Computed values

In(001) slab in P4$_1$32, 4.0 Å slab by DFT (PBEsol) → E$_{vac}$ − E$_F$ 4.15 eV; vs measured: In (phase not stated): work function = 4.12 eV (polycrystal or average over low-index faces)
GaZr$_3$O(100) slab in Cmcm, 6.9 Å slab by HISS → E$_{vac}$ − E$_F$ 3.02 eV
Pt$_4$S$_2$Se$_3$Te$_3$, Sb atom occupying a Te lattice site (SbTe) (site 1 of 3) in a sheet, 1 of 6 replaced by HSE06+D3(BJ) (remark: doubtful) → E$_{vac}$ − E$_F$ 4.66 eV
Ni$_3$Ge$_4$(001) slab in C2/m, 4.7 Å slab by DFT (LDA) → E$_{vac}$ − E$_F$ 4.51 eV
NbTiHf$_2$N$_4$(100) slab in I$\bar{4}$m2, 4.4 Å slab by hybrid DFT (HSE06) → E$_{vac}$ − E$_F$ 2.31 eV
Cu$_2$Ag$_3$(110) slab in I4/mmm, 4.0 Å slab by r²SCAN+D4 → E$_{vac}$ − E$_F$ 4.49 eV
SnPtSe(100) slab in Pca2$_1$, 12.5 Å slab by DFT (PBEsol) → E$_{vac}$ − E$_F$ 4.70 eV
Al$_6$Zn$_2$Ni(10$\bar{1}$0) slab in P$\bar{6}$2m, 17.9 Å slab by hybrid DFT (HSE06) (remark: doubtful) → E$_{vac}$ − E$_F$ 4.46 eV